According to r²SCAN+rVV10, the reaction O-H* + AlMe3 → O-AlMe2* + CH4 (first ligand exchange) on Si0.5Ge0.5 (100) with each dimer carrying OH on its Si atom and H on its Ge atom, alternating from one side of the row to the other (1.22 nm² supercell) (remark: this method missed its lab check on barriers; one random arrangement of the alloy) has an energy barrier measured from the adsorbed state of 0.57 eV, a saddle-point energy relative to the separated reactants of -0.83 eV and a reverse reaction barrier relative to the adsorbed product state of 1.50 eV. According to DFT (r2SCAN), a C_Zn center in ordered Mg0.125Zn0.875Se in F-43m, no. 216 (ordered-alloy host, Wyckoff position 24g, coordinated by 4 Se atoms (mean bond length 2.46 Å)) has a number of unpaired spins in charge state +2 of 0.0, a number of unpaired spins in charge state +1 of 1, a number of unpaired spins in charge state 0 of 0.0, a number of unpaired spins in charge state -1 of 1, a μ_C in the PAW sphere at defect charge state q = +1 of 0.41 μ_B and a μ_C in the PAW sphere at defect charge state q = -1 of 0.45 μ_B. At the HSE06 ΔSCF on r²SCAN+rVV10 geometries level, an O atom (bonded to C, and to Ge of the surface) of intact adsorbed acetone on clean Ge(100)-p(2×2) with buckled dimers (θ = 0.78 nm⁻²) (remark: not checked against measurements) shows a core-level O 1s binding-energy shift (relative to O bonded to C in gaseous acetone) of -2.78 eV. According to DD-PBE0 on HSE06 geometries, Bi on Si's site next to Se on Si's site in diamond cubic Si in Fd-3m (charge 0, spin 1/2, about C3v symmetry, nucleus: Si with 4 Si at 2.36 Å, 3.66 Å from the atom with the most spin, mean of 6 alike) (remark: probably depends on the cell's size; the isotropic part lacks core polarization) has an isotropic part of the ²⁹Si hyperfine tensor of -13.8 MHz and an anisotropic ²⁹Si hyperfine constant b (A∥ = a + 2b) of -0.65 MHz. According to DFT (r2SCAN), the Ba_Hf–Vac_O center in baddeleyite-type hafnium dioxide (charge state -2, at the O site coordinated by 3 Hf at 2.04–2.14 Å) (remark: the vacancy's electrons may be shared out unevenly) has an O Bader charge (one atom, 3.1 Å from the defect center) of -1.32 e, an O Bader charge (one atom, 3.3 Å from the defect center) of -1.38 e, an O Bader charge averaged over 3 atoms located 3.4 Å from the center of the defect of -1.35 e, an O Bader charge (one atom, 3.7 Å from the defect center) of -1.31 e, an O Bader charge (one atom, 3.8 Å from the defect center) of -1.37 e and an O Bader charge (one atom, 5.0 Å from the defect center) of -1.29 e. At the r²SCAN+rVV10 level, a metal-ferroelectric-metal stack of (111)-oriented Pca2_1 Hf0.5Zr0.5O2 and Rh(111) electrodes at zero bias (6 cation planes thick, ordered alloy, fcc Rh strained to fit the film, abrupt single-domain model, polarization counted from cubic fluorite, with 1 O removed for each outermost cation at its top interface, polarized toward the top interface, at the interface that the polarization points toward) (remark: not checked against measurements) shows a height of the first electrode layer above the film's outermost cations of 2.16 Å, a corrugation of the electrode plane nearest the film of 0.41 Å and an electrode Bader charge (half nearest the interface) of -7.47 e/nm². According to rev-vdW-DF2, sub-surface interstitial N below Co(0001) in its ferromagnetic state (10.5 N/nm² adlayer (5 per cell), weakest-bound atom placed in its most stable position 2.15 to 4.3 Å beneath the surface, all others adsorbed) has a vertical offset of N above the highest atoms of the clean substrate of -2.87 Å, a shortest d(N–Co) of 1.82 Å, a minimum separation between this N and the remaining N adatoms of 4.35 Å, an atoms-in-molecules (AIM) charge of nitrogen of -1.06 e and a slab magnetic moment change of -10.1 μ_B. At the hybrid DFT (HSE06) level, interstitial Ca diffusion in zinc-blende indium(III) phosphide (path: the lowest for long-range travel, charge +2) (remark: a rival form or path lies close; the same calculation in r2SCAN missed its lab check) shows a lowest principal value of the migration dipole tensor, P_saddle − ⟨P_ground⟩ with the ground state averaged over its orientations (positive when it dilates the lattice) of -6.1 eV, an intermediate principal value of the saddle-point elastic dipole tensor relative to the orientation-averaged ground state (positive = expansive) of 5.0 eV and a maximum eigenvalue of the elastic dipole difference P_saddle − ⟨P_gs⟩, with ⟨ ⟩ the average over orientations (positive = expansive) of 5.0 eV. At the RPBE ΔSCF on r²SCAN+rVV10 geometries level, a surface Ta atom (bonded to 10 Ta, and to 2 Cl of the adsorbate; level with the adsorbate-free surface's top heavy atom) beside reacted WCl5 (split into ClW (on Ta) and 4 × Cl (on Ta)) on adsorbate-free Ta (110) facet (θ = 0.81 nm⁻²) (remark: its lab check passed, but had no case like this; other products may be lower) shows a Ta 4f7/2 BE (vs. E_F, one-point calibration to experiment) of 22.17 eV and a ΔBE(Ta 4f7/2) vs. the substrate peak of 0.60 eV. According to harmonic transition-state theory on r²SCAN+rVV10//rev-vdW-DF2, the surface reaction CH2CH_ads → CH2_ads + CH_ads at the Si/Ti-terminated (0001) surface of Ti5Si3 (remark: the same calculation in rev-vdW-DF2 missed its lab check on barriers; run without spin, with rev-vdW-DF2's change with spin added; the program warned about an electronic state) has a log10(k_1/s⁻¹), forward step, T = 200 °C of 1.8, a log10(k_1/s⁻¹), forward step, T = 300 °C of 3.8, a log10(k_1/s⁻¹), forward step, T = 400 °C of 5.2 and a base-10 logarithm of the per-site reverse rate constant in s⁻¹ at 300 °C and unit coverages of -2.3. At the LAK on r²SCAN geometries level, a Zn atom (bonded to 4 O at 1.95 to 2.04 Å) in amorphous Ga-Zn mixed oxide with a molar Ga-to-Zn ratio of 2:1 (sample 7, generated by quenching, no defect introduced) (remark: such values missed their lab check; a learned potential made the glass) shows a ⁶⁷Zn quadrupole coupling C_Q (eQV_zz/h) of -16.1 MHz. At the hybrid DFT (HSE06) level, N on O's site next to Y on Zr's site in monoclinic ZrO2 in P21/c (charge +1, spin 1/2, on the O site with 3 Zr at a mean 2.09 Å, about C1 symmetry, nucleus: Zr with 6 O at 2.07 to 2.28 Å and 1 N at 2.28 Å, 2.28 Å from the atom with the most spin) (remark: the isotropic part is numerically unsure by about 3 MHz; the isotropic part lacks core polarization) shows a ⁹¹Zr isotropic hyperfine coupling constant of 9.96 MHz. According to HSE06-D3(BJ)//r²SCAN+rVV10, the reaction Sn* + 4 F* + NH3(g) → Sn vacancy + SnF4(NH3)(g) at a top Sn atom (originally bonded to 5 O and 1 F) on fluorinated rutile SnO2 (110) facet with 9.3 × 10¹⁴ F atoms/cm² (1.29 nm² supercell) (remark: not checked against measurements; sensitive to the slab's thickness) has a total reaction energy per atom removed of 4.46 eV. According to PBEsol on r²SCAN geometries, vacancy-assisted Sb migration in dipalladium silicide (Pd2Si) in P-62m, no. 189 (Pd-site substitutional–vacancy pair, vacancy also on the Pd site) (remark: the same calculation in r2SCAN missed its lab check; the whole cell distorts, so it may depend on the cell's size; an upper bound) has an extrinsic diffusion activation energy (fixed vacancy concentration) of 0.92 eV. At the harmonic transition-state theory on RPBE//rev-vdW-DF2 level, the elementary step SiH(CH3)3* + * → SiH(CH3)2* + CH3* on Pt(111) (remark: it probably has a faster way to split; the reactant is unbound in this method, so this means little) shows a log10(k_1/s⁻¹), forward step, T = 200 °C of -2.0, a log10(k_1/s⁻¹), forward step, T = 300 °C of 0.4 and a log10(k_1/s⁻¹), forward step, T = 400 °C of 2.1. At the ωB97M-V/SMD//B3LYP-D4 level, the splitting of the Sn–N bond of Sn(OH)3-NHSn(OH)3 (a molecular model of the oxidised surface of tin nitride) on reaction with HCl in water (3 additional explicit water molecules, 1 M preassociated etchant, incoming ligand binds to the metal first) (remark: this method missed its lab check; the metal has fewer neighbors than in many solids, so may react far more easily than its film; the metal may hold too few waters; ωB97M-V's barriers on metals are below measured ones; forms with a further bridge, which can be much lower, were left out) shows a Gibbs free energy of activation ΔG‡ at 25 °C for the greatest climb from the reactants or any previously reached minimum of 71.0 kJ/mol and a log10 of the Eyring rate constant per bond (s⁻¹) at 25 °C and 1 M preassociated etchant of 0.4.